Simulation summary

Compound  Space group  Case  Method  VBM depth below vacuum [eV]
BeCu2Br4  I-42m  (100) surface, 14.0 Å film  PBEsol  5.65
Sr2SnI6  C2/m  two-dimensional structure, 1 layer thick  rVV10  6.30
HgZn3S4  P3m1  (11-20) surface, 5.8 Å film  LDA  6.17
NaP  -  (001) thin film, t ≈ 10 Å, outermost Na atoms replaced with K  r2SCAN  1.56